formula; system; functional; remark; result
OH-terminated amorphous SiO₂ (4.1 OH nm⁻²); reaction benzaldehyde → C7H6O* (in which the surface's O-Si bond parts), surface cell area 1.45 nm²; optB88-vdW//r2SCAN+rVV10; "r2SCAN+rVV10 missed its lab check on barriers; one patch of a glass that a learned potential made; the slab has a lower form"; "ΔE‡ (from the adsorbed state) 2.13 eV; E_TS relative to the separated reactants 0.60 eV"
Si(110) surface with its remaining dangling bonds terminated by H; "reaction SiH2Cl* + H* → SiH2* + HCl(g) (elimination from an adsorbed fragment; the group's Cl leaves with the other site's H, and its Si atom bonds to that site) at two bonded surface atoms (Si-SiH2Cl and Si-H), 1.25 nm² supercell"; r2SCAN+rVV10; "not checked against measurements; a lower path may exist"; "forward activation energy 2.81 eV; ΔE‡_rev (adsorbed products) 0.53 eV"